Simulation summary

Ti3Ga5 in Pmmm, #47
functional: AM05
remark: doubtful: it includes the strain energy of another functional's geometry
enthalpy of formation: -0.51 eV/atom

RbNa2MnO4 in I-4, #82
functional: r2SCAN meta-GGA
atomic volume: 16.8 Å³ per atom

CePtIn2 in Cmcm
functional: DFT (PBEsol)
remark: doubtful: the average over energy may be far from the value at the Fermi level itself, and can even change the other way
D(E) averaged from about 0.2 eV below to about 0.2 eV above EF: 2.546 states/eV per atom

Ba2ZnAsBi in Cmc21
functional: SG4
remark: doubtful: it includes the strain energy of another functional's geometry
enthalpy of formation: -0.78 eV/atom

La3Ni2N6 in I4/mmm, #139
functional: vdW-DF-C09
remark: doubtful: the average over energy may be far from the value at the Fermi level itself, and can even change the other way
D(E) averaged from about 0.4 eV below to about 0.4 eV above EF: 0.679 states/eV per atom

LuZrNO2 in Imma, #74
functional: HSE06 hybrid DFT
remark: doubtful: it includes the strain energy of another functional's geometry
enthalpy of formation: -2.77 eV/atom

C6H14O5 in C2, #5, at 4.5 GPa
functional: DFT-LDA
average electron effective mass: 2.84 m_e

InSe in C2/m, -1.5% biaxial strain in the (100) plane, other dimensions held
functional: rVV10
remark: doubtful: it relaxed to a cell whose proportions differ from the given one's by over 8%
average electron effective mass: 0.21 m_e
experimental value: unstrained InSe (phase not stated): electron mass = 0.143 m_e

MnCo2Pt8 in C2/m, #12
functional: DFT (PBEsol)
shortest Mn–X distance (X in the first shell): 2.698 Å
longest Mn–neighbour distance in the first coordination sphere: 2.752 Å

La2Mn2O5 in Pbam, #55, +3% shear strain between [001] and [010]
functional: vdW-DF2
magnetization M: 0.80 μB/atom

Cd3HfRh8 in P3m1, #156
functional: BLYP
enthalpy of formation: -0.27 eV/atom

CrPd2O6 in C2/m, spins alternating (110) planes
functional: HSE06 hybrid DFT
highest spin magnetic moment among all atomic sites: 2.016 μ_B

ZrAu7 in Fm-3m, #225
functional: DFT (PBEsol)
Voigt-Reuss-Hill Poisson ratio ν_VRH: 0.419
speed of sound (longitudinal, polycrystalline): 3.418 km/s
isotropic aggregate VS: 1.273 km/s
Debye temperature from elastic constants: 165.4 K

PdCu2Li2 in R-3m, #166
functional: HSE03
calculated Eg: 0.00 eV

Cs3AsS4 in I-43m, #217
functional: r²SCAN+D3(BJ)-ATM
enthalpy of formation: -1.09 eV/atom

Te7O6F30 in R-3, #148
functional: rVV10
enthalpy of formation: -1.80 eV/atom

Ca3Y3As2PS3 in Cm
functional: r2SCAN meta-GGA
remark: doubtful
average electron effective mass: 0.31 m_e

VNb2TiN4 in P3m1
functional: r2SCAN meta-GGA
crystal density: 7.042 g/cm³
mean NN distance: 2.149 Å
unit-cell edge length a: 2.891 Å
lattice parameter c: 11.10 Å
mean radius of the first coordination shell around the niobium site: 2.228 Å

VS2 in P63/mmc, on the lattice of NbS2
functional: r²SCAN+D3(BJ)
mean NN distance: 2.395 Å
average distance from the V site to its 6 nearest neighbors: 2.395 Å

GaAlNBi in Pmn21, #31
functional: r²SCAN+rVV10
D(E) averaged from about 0.2 eV below to about 0.2 eV above EF: 0.282 states/eV per atom

FeNi3 in P4/mmm, #123
functional: rVV10
remark: not the ground state
magnetization M: 0.11 μB/atom
experimental value: Fe0.25Ni0.75 (Pm-3m): saturation moment per atom = 1.22 μB (single crystal, 300 K, atomically ordered, volume magnetization)

MgBe2S3 in Cc, #9
functional: HSE06 hybrid DFT
atomic volume: 16.7 Å³ per atom

Mo2IrCo5 in Amm2
functional: SCAN
remark: doubtful: it includes the strain energy of another functional's geometry
enthalpy of formation: -0.03 eV/atom

SnZnSSe in P2/m, #10
functional: MACE-MPA-0 (machine-learned potential)
enthalpy of formation: -0.40 eV/atom

TiScBr6 in R-3, #148
functional: DFT (PBEsol)
enthalpy of formation: -1.55 eV/atom

Sc3Ni2Cu in P-3m1
functional: MACE-MPA-0 (machine-learned potential)
stiffness matrix element C44: 46.75 GPa
Voigt-Reuss-Hill Poisson ratio ν_VRH: 0.307
speed of sound (longitudinal, polycrystalline): 5.419 km/s
isotropic aggregate VS: 2.859 km/s
Debye temperature from elastic constants: 374.1 K

GaCoF6 in R-3, #148, +1.5% uniaxial strain along [0001]
functional: v2-sregTM
remark: doubtful: the run may have ended in a false, metastable or unconverged electronic or spin state
D(E) averaged from about 0.2 eV below to about 0.2 eV above EF: 0.637 states/eV per atom

Ta4MoSe10 in Cm
functional: r²SCAN+D3(BJ)
D(E) averaged from about 0.4 eV below to about 0.4 eV above EF: 0.411 states/eV per atom

Al4SeS3 in Cm, #8
functional: PET-MAD-S 1.6+D3(BJ) (machine-learned potential)
lowest zone-center optical phonon frequency (negative if imaginary): 83.31 cm⁻¹

In6GaAs7 in R3
functional: MACE-MPA-0 (machine-learned potential)
atomic volume: 28.9 Å³ per atom

Ca2ScTaO6 in P4/mmm
functional: HSE06 hybrid DFT
calculated minimum direct band gap: 3.398 eV

Ca4AgGeN2 in Amm2, #38
functional: r2SCAN meta-GGA
D(E) averaged from about 0.2 eV below to about 0.2 eV above EF: 0.145 states/eV per atom